Task: estimate the PBE0-D3(BJ)/SMD//B3LYP-D4 result for the aqueous cleavage of the Si-O bond of Si(OSiH3)2(O⁻)-OSiH3 (a cluster model of SiO2 in an alkali) by water (helped by H3PO4) (3 further explicit waters, etchant at 1 mol/L, associative path) (remark: this method missed its lab check).
Answer: Gibbs energy of the product complex relative to the separated reactants (25 °C) -41.7 kJ/mol

Q: What does LC-ωPBE-D3(BJ)/SMD//B3LYP-D4 give for the aqueous cleavage of the Ge-Ge bond of Ge(OGeH3)3-GeH3 (a cluster model of germanium under its native oxide) by F⁻ (3 further explicit waters, etchant at 1 mol/L, associative path) (remark: this method missed its lab check)?
A: The Gibbs energy of the product complex relative to the separated reactants (25 °C) is 27.3 kJ/mol.

Task: estimate the ωB97M-V/C-PCM//B3LYP-D4 result for the aqueous cleavage of the Si-Si bond of SiF3-SiH2SiH3 (a cluster model of silicon) by OH⁻ (3 further explicit waters, etchant at 1 mol/L, associative path) (remark: this method missed its lab check).
Answer: Gibbs energy of the product complex relative to the separated reactants (25 °C) -179.1 kJ/mol

Q: What does r2SCAN-D4/SMD//B3LYP-D4 give for the aqueous cleavage of the Si-O bond of Si(OH)2-O in the ring Si(OH)2O(SiH2O)3 (a cluster model of SiO2) by HF with HCl (3 further explicit waters, etchant at 1 mol/L, its parts already together, associative path) (remark: this method missed its lab check)?
A: The Gibbs energy of the product complex relative to the separated reactants (25 °C) is 4.5 kJ/mol.

Task: estimate the LC-ωPBE-D3(BJ)/SMD//B3LYP-D4 result for the breaking of the Ga-N bond in a cluster model of GaN, Ga(OH)F(H2O)-NHGa(OH)2(H2O), on reaction with HF2⁻ in the aqueous phase (3 further explicit waters, etchant at 1 mol/L, a path on which the metal first binds the new group) (remark: this method missed its lab check; includes the metal's uptake of water; the metal may hold too few waters; forms with a further bridge, which can be much lower, were left out).
Answer: Gibbs energy of the product complex relative to the separated reactants (25 °C) -30.8 kJ/mol

Task: estimate the r2SCAN-D4/SMD//B3LYP-D4 result for the reaction Si(SiH3)F2-SiH3 + HF2⁻ (Si-Si cleavage, aqueous, Si cluster model) (6 further explicit waters, etchant at 1 mol/L, associative path) (remark: this method missed its lab check).
Answer: Gibbs energy of the product complex relative to the separated reactants (25 °C) -118.7 kJ/mol

Q: What does PBE0-D3(BJ)/SMD//B3LYP-D4 give for Si-O bond breaking by HF(aq) in SiO2 modeled as a Si(OH)2F-OSi(OH)3 cluster (4 further explicit waters, etchant at 1 mol/L, associative path) (remark: this method missed its lab check)?
A: The Gibbs energy of the product complex relative to the separated reactants (25 °C) is 5.9 kJ/mol.

Task: estimate the PBE0-D3(BJ)/SMD//B3LYP-D4 result for the aqueous cleavage of the Sn-O bond of Sn(OH)3-OSi(OH)3 (a cluster model of a silicate of Sn) by water (3 further explicit waters, in pure water, hydrolysis) (remark: this method missed its lab check; includes the metal's uptake of water; the metal may hold too few waters; forms with a further bridge, which can be much lower, were left out).
Answer: Gibbs energy of the product complex relative to the separated reactants (25 °C) -22.3 kJ/mol